Compound; Space group; lab value; Functional; Calculated VBM–CBM gap [eV]
Ga4SbAs3; P-43m; GaAs0.75Sb0.25 (alloy, F-43m): band gap 1.08 eV (film, 300 K, photoemission); HSE06 hybrid DFT; 0.83